DFT results

Task: estimate the r²SCAN result for AgPt8 [I4/mmm, tetragonal].
Answer: enthalpy of formation 0.04 eV per atom

Task: estimate the PET-OMat-S (machine-learned potential) result for Ti_Ga[0] in GaNi2Ti2 [P4/mbm, tetragonal] (supercell size: 30 atoms, reference: pure elements).
Answer: E_form 0.95 eV